DFT results

Calculations on Zn3CdSe3Te [No. 8] with MS-B86bl (remark: doubtful: it includes the strain energy of another functional's geometry) yield an enthalpy of formation of -0.52 eV atom⁻¹. Calculations on Al3Ir2Rh [No. 123] with DFT-HSE06 (remark: doubtful: it includes the strain energy of another functional's geometry) yield an enthalpy of formation of -1.24 eV atom⁻¹.